Simulation summary

Compound & Space group & Case & Method & Remark & Result \\
\hline
Au & Fm-3m, cubic & vacancy-assisted Hf migration, on the Au sublattice, in a pair with one Au vacancy & r²SCAN & this method missed its lab check on differences between solutes & intrinsic diffusion activation energy (equilibrium vacancies) 1.80 eV; activation energy of diffusion at a fixed vacancy concentration 1.37 eV \\
Si$_2$Zr & Cmcm, orthorhombic & vacancy-assisted Y migration, on Zr's site, paired with a Zr vacancy, axes c < a < b, rich limits from the pure elements or spontaneous vacancy formation, competing phases ignored & RPBE on r2SCAN geometries & the same calculation in r2SCAN missed its lab check; diffusion in real samples may be far faster & E$_a$ for diffusion, equilibrium c$_v$, Zr-rich 7.83 eV; E$_a$ for diffusion, equilibrium c$_v$, Si-rich 6.17 eV \\
IrO$_2$ & P4$_2$/mnm, tetragonal & vacancy-assisted Y migration, at an Ir lattice site with a paired Ir vacancy, rich limits bounded by the pure elements or by spontaneously forming vacancies, no competing compounds included & r²SCAN & this method missed its lab check; a structure wasn't relaxed in its final electronic state; diffusion in real samples may be far faster & E$_a$ for diffusion, equilibrium c$_v$, Ir-rich 8.15 eV; E$_a$ for diffusion, equilibrium c$_v$, O-rich 5.29 eV \\
NbSi$_2$ & P6$_2$22, hexagonal & vacancy-assisted Au migration, at a Si lattice site with a paired Si vacancy, rich limits bounded by the pure elements or by spontaneously forming vacancies, no competing compounds included & PBEsol on r2SCAN geometries & the same calculation in r2SCAN missed its lab check; diffusion in real samples may be far faster & E$_a$ for diffusion, equilibrium c$_v$, Nb-rich 2.46 eV; E$_a$ for diffusion, equilibrium c$_v$, Si-rich 3.45 eV \\
NiSi$_2$ & Fm-3m, cubic & vacancy-assisted Cr migration, at a Ni lattice site with a paired Ni vacancy, rich limits bounded by the pure elements or by spontaneously forming vacancies, no competing compounds included & r²SCAN & this method missed its lab check; diffusion in real samples may be far faster & E$_a$ for diffusion, equilibrium c$_v$, Ni-rich 5.19 eV; E$_a$ for diffusion, equilibrium c$_v$, Si-rich 4.85 eV \\
Al$_3$Ru$_2$ & I4/mmm, tetragonal & vacancy-assisted Fe migration, at an Al lattice site with a paired Al vacancy, rich limits bounded by the pure elements or by spontaneously forming vacancies, no competing compounds included & r²SCAN & this method missed its lab check; an upper bound; diffusion in real samples may be far faster & E$_a$ for diffusion, equilibrium c$_v$, Ru-rich 2.83 eV; E$_a$ for diffusion, equilibrium c$_v$, Al-rich 4.11 eV \\
CW & P-6m2, hexagonal & vacancy-assisted Be migration, at a C lattice site with a paired C vacancy, rich limits bounded by the pure elements or by spontaneously forming vacancies, no competing compounds included & PBEsol on r2SCAN geometries & the same calculation in r2SCAN missed its lab check; diffusion in real samples may be far faster & E$_a$ for diffusion, equilibrium c$_v$, W-rich 4.79 eV; E$_a$ for diffusion, equilibrium c$_v$, C-rich 5.28 eV \\
Si$_2$Ta & P6$_2$22, hexagonal & vacancy-assisted Bi migration, at a Si lattice site with a paired Si vacancy, rich limits bounded by the pure elements or by spontaneously forming vacancies, no competing compounds included & RPBE on r2SCAN geometries & the same calculation in r2SCAN missed its lab check; diffusion in real samples may be far faster & E$_a$ for diffusion, equilibrium c$_v$, Ta-rich 1.61 eV; E$_a$ for diffusion, equilibrium c$_v$, Si-rich 2.28 eV \\
NTi$_2$ & P4$_2$/mnm, tetragonal & vacancy-assisted Na migration, at a Ti lattice site with a paired Ti vacancy, rich limits bounded by the pure elements or by spontaneously forming vacancies, no competing compounds included & PBEsol on r2SCAN geometries & the same calculation in r2SCAN missed its lab check; diffusion in real samples may be far faster & E$_a$ for diffusion, equilibrium c$_v$, Ti-rich 6.11 eV; E$_a$ for diffusion, equilibrium c$_v$, N-rich 3.90 eV \\
Al$_3$Ni$_2$ & P-3m1, trigonal & vacancy-assisted Ta migration, at an Al lattice site with a paired Al vacancy, rich limits bounded by the pure elements or by spontaneously forming vacancies, no competing compounds included & PBEsol on r2SCAN geometries & the same calculation in r2SCAN missed its lab check; diffusion in real samples may be far faster & E$_a$ for diffusion, equilibrium c$_v$, Ni-rich 2.66 eV; E$_a$ for diffusion, equilibrium c$_v$, Al-rich 3.69 eV \\
Nb & Im-3m, cubic & vacancy-assisted Sb migration, on the Nb sublattice, in a pair with one Nb vacancy & PBEsol on r2SCAN geometries & the same calculation in r2SCAN missed its lab check on differences between solutes & intrinsic diffusion activation energy (equilibrium vacancies) 3.24 eV; activation energy of diffusion at a fixed vacancy concentration 0.38 eV \\
AlNi & Pm-3m, cubic & vacancy-assisted Y migration, at an Al lattice site with a paired Al vacancy, rich limits bounded by the pure elements or by spontaneously forming vacancies, no competing compounds included & optB86b-vdW on r2SCAN geometries & the same calculation in r2SCAN missed its lab check; diffusion in real samples may be far faster & E$_a$ for diffusion, equilibrium c$_v$, Ni-rich 2.21 eV; E$_a$ for diffusion, equilibrium c$_v$, Al-rich 3.27 eV \\
CTi & Fm-3m, cubic & vacancy-assisted Cd migration, at a C lattice site with a paired C vacancy, rich limits bounded by the pure elements or by spontaneously forming vacancies, no competing compounds included & r²SCAN & this method missed its lab check; diffusion in real samples may be far faster & E$_a$ for diffusion, equilibrium c$_v$, Ti-rich 3.07 eV; E$_a$ for diffusion, equilibrium c$_v$, C-rich 3.87 eV \\
Ti2CN & I41/amd & Mg migration by the vacancy mechanism, an ordered alloy, on Ti's site, paired with a vacancy of Ti & RPBE on r2SCAN geometries & the same calculation in r2SCAN missed its lab check; diffusion in real samples may be far faster & activation energy of diffusion with equilibrium vacancies, referenced to bulk Ti 9.33 eV \\
RuTi & Pm-3m, cubic & vacancy-assisted Nb migration, at a Ru lattice site with a paired Ru vacancy, rich limits bounded by the pure elements or by spontaneously forming vacancies, no competing compounds included & r²SCAN & this method missed its lab check; a structure wasn't relaxed in its final electronic state; an upper bound; diffusion in real samples may be far faster & E$_a$ for diffusion, equilibrium c$_v$, Ru-rich 7.05 eV; E$_a$ for diffusion, equilibrium c$_v$, Ti-rich 5.35 eV \\
Ta2C & P-3m1 & La migration by the vacancy mechanism, on Ta's site, paired with a vacancy of Ta, rich limits set by the pure elements or spontaneous vacancies, ignoring other compounds & PBEsol on r2SCAN geometries & the same calculation in r2SCAN missed its lab check; diffusion in real samples may be far faster & E$_a$ for diffusion, equilibrium c$_v$, Ta-rich 7.83 eV; E$_a$ for diffusion, equilibrium c$_v$, C-rich 6.83 eV \\
AlSc & Pm-3m, cubic & vacancy-assisted Sb migration, at a Sc lattice site with a paired Sc vacancy, rich limits bounded by the pure elements or by spontaneously forming vacancies, no competing compounds included & r²SCAN & this method missed its lab check; the whole cell distorts, so it may depend on the cell's size; may not be converged with the cell's size; an upper bound; diffusion in real samples may be far faster & E$_a$ for diffusion, equilibrium c$_v$, Sc-rich 1.79 eV; E$_a$ for diffusion, equilibrium c$_v$, Al-rich 0.80 eV \\
HfN & Fm-3m & Fe migration by the vacancy mechanism, on Hf's site, paired with a vacancy of Hf, rich limits set by the pure elements or spontaneous vacancies, ignoring other compounds & PBEsol on r2SCAN geometries & the same calculation in r2SCAN missed its lab check; diffusion in real samples may be far faster & E$_a$ for diffusion, equilibrium c$_v$, Hf-rich 5.01 eV; E$_a$ for diffusion, equilibrium c$_v$, N-rich 3.12 eV \\
Si$_2$W & I4/mmm, tetragonal & vacancy-assisted Ir migration, at a W lattice site with a paired W vacancy, rich limits bounded by the pure elements or by spontaneously forming vacancies, no competing compounds included & r²SCAN & this method missed its lab check; may not be converged with the cell's size; an upper bound; diffusion in real samples may be far faster & E$_a$ for diffusion, equilibrium c$_v$, W-rich 9.73 eV; E$_a$ for diffusion, equilibrium c$_v$, Si-rich 8.80 eV \\
B$_2$Hf & P6/mmm, hexagonal & vacancy-assisted Zr migration, at a Hf lattice site with a paired Hf vacancy, rich limits bounded by the pure elements or by spontaneously forming vacancies, no competing compounds included & optB86b-vdW on r2SCAN geometries & the same calculation in r2SCAN missed its lab check; may not be converged with the cell's size; diffusion in real samples may be far faster & E$_a$ for diffusion, equilibrium c$_v$, Hf-rich 11.28 eV; E$_a$ for diffusion, equilibrium c$_v$, B-rich 8.16 eV \\
NV & P-6m2, hexagonal & vacancy-assisted Na migration, at a V lattice site with a paired V vacancy, rich limits bounded by the pure elements or by spontaneously forming vacancies, no competing compounds included & PBEsol on r2SCAN geometries & the same calculation in r2SCAN missed its lab check; a structure wasn't relaxed in its final electronic state; diffusion in real samples may be far faster & E$_a$ for diffusion, equilibrium c$_v$, V-rich 6.96 eV; E$_a$ for diffusion, equilibrium c$_v$, N-rich 4.20 eV \\
Hf & P6$_3$/mmc, hexagonal & vacancy-assisted vanadium migration, on the Hf sublattice, in a pair with one Hf vacancy & PBEsol on r2SCAN geometries & the same calculation in r2SCAN missed its lab check on differences between solutes & intrinsic diffusion activation energy (equilibrium vacancies) 3.07 eV; activation energy of diffusion at a fixed vacancy concentration 0.71 eV \\
B$_2$Zr & P6/mmm, hexagonal & vacancy-assisted Ca migration, at a Zr lattice site with a paired Zr vacancy, rich limits bounded by the pure elements or by spontaneously forming vacancies, no competing compounds included & r²SCAN & this method missed its lab check; may not be converged with the cell's size; diffusion in real samples may be far faster & E$_a$ for diffusion, equilibrium c$_v$, Zr-rich 11.22 eV; E$_a$ for diffusion, equilibrium c$_v$, B-rich 8.02 eV \\
AlRu & Pm-3m, cubic & vacancy-assisted Cd migration, at an Al lattice site with a paired Al vacancy, rich limits bounded by the pure elements or by spontaneously forming vacancies, no competing compounds included & r²SCAN & this method missed its lab check; a structure wasn't relaxed in its final electronic state; an upper bound; the vacancy wasn't relaxed in its final electronic state; diffusion in real samples may be far faster & E$_a$ for diffusion, equilibrium c$_v$, Ru-rich 5.47 eV; E$_a$ for diffusion, equilibrium c$_v$, Al-rich 6.90 eV \\
CTa & Fm-3m, cubic & vacancy-assisted Be migration, at a Ta lattice site with a paired Ta vacancy, rich limits bounded by the pure elements or by spontaneously forming vacancies, no competing compounds included & RPBE on r2SCAN geometries & the same calculation in r2SCAN missed its lab check; the lowest pair isn't fully relaxed; diffusion in real samples may be far faster & E$_a$ for diffusion, equilibrium c$_v$, Ta-rich 6.53 eV; E$_a$ for diffusion, equilibrium c$_v$, C-rich 6.12 eV \\
Ni$_3$Si & Pm-3m, cubic & vacancy-assisted Fe migration, at a Ni lattice site with a paired Ni vacancy, rich limits bounded by the pure elements or by spontaneously forming vacancies, no competing compounds included & RPBE on r2SCAN geometries & the same calculation in r2SCAN missed its lab check; an upper bound; diffusion in real samples may be far faster & E$_a$ for diffusion, equilibrium c$_v$, Ni-rich 2.33 eV; E$_a$ for diffusion, equilibrium c$_v$, Si-rich 1.76 eV \\
RhAl & Pm-3m & Li migration by the vacancy mechanism, on Rh's site, paired with a vacancy of Rh, rich limits set by the pure elements or spontaneous vacancies, ignoring other compounds & r²SCAN & this method missed its lab check; an upper bound; diffusion in real samples may be far faster & E$_a$ for diffusion, equilibrium c$_v$, Rh-rich 5.29 eV; E$_a$ for diffusion, equilibrium c$_v$, Al-rich 3.51 eV \\
Ti2AlN & P63/mmc & Hf migration by the vacancy mechanism, on Al's site, paired with a vacancy of Al & optB86b-vdW on r2SCAN geometries & the same calculation in r2SCAN missed its lab check; an upper bound; diffusion in real samples may be far faster & activation energy of diffusion with equilibrium vacancies, referenced to bulk Al 3.88 eV \\
SiTi & Pnma, orthorhombic & vacancy-assisted Ni migration, substituting for Ti, with an Ti vacancy partner, cell setting b < c < a, rich conditions bounded by the elemental phases or by spontaneous vacancy formation, other compounds neglected & r²SCAN & this method missed its lab check; diffusion in real samples may be far faster & E$_a$ for diffusion, equilibrium c$_v$, Ti-rich 6.26 eV; E$_a$ for diffusion, equilibrium c$_v$, Si-rich 4.65 eV \\
NiSi & Pnma, orthorhombic & vacancy-assisted Hf migration, substitutional on the Ni site, paired with a Ni vacancy, b < a < c setting, chemical potentials limited by the elemental phases or spontaneous vacancy formation, competing compounds neglected & r²SCAN & this method missed its lab check; an upper bound; diffusion in real samples may be far faster & E$_a$ for diffusion, equilibrium c$_v$, Ni-rich 3.43 eV; E$_a$ for diffusion, equilibrium c$_v$, Si-rich 2.48 eV \\
Si$_2$Ti & Cmcm, orthorhombic & vacancy-assisted Co migration, replacing silicon, paired with a silicon vacancy, axes a < c < b, rich limits from the pure elements or spontaneous vacancy formation, competing compounds not considered & RPBE on r2SCAN geometries & the same calculation in r2SCAN missed its lab check; diffusion in real samples may be far faster & E$_a$ for diffusion, equilibrium c$_v$, Ti-rich 1.31 eV; E$_a$ for diffusion, equilibrium c$_v$, Si-rich 2.00 eV \\
TaN & P-62m & K migration by the vacancy mechanism, on Ta's site, paired with a vacancy of Ta, rich limits set by the pure elements or spontaneous vacancies, ignoring other compounds & PBEsol on r2SCAN geometries & the same calculation in r2SCAN missed its lab check; may not be converged with the cell's size; diffusion in real samples may be far faster & E$_a$ for diffusion, equilibrium c$_v$, Ta-rich 7.43 eV; E$_a$ for diffusion, equilibrium c$_v$, N-rich 4.74 eV \\